First-principles data

crystal, system, method, remark, "Et − Ev (-1/-2), a-La2O3 [eV]"
an O vacancy near the interface of amorphous La2O3 on amorphous SiO2, 6.0 Å into the amorphous SiO2 from interface 1, TASK, one site in one model; a metastable level in HSE06; the same calculation in HSE06 missed its lab check, 4.08